Computed values

Within DFT-PBEsol, CsCdSb [P4/nmm] (remark: without LO-TO splitting) is found to have a highest Γ-point phonon frequency of 138 cm-1.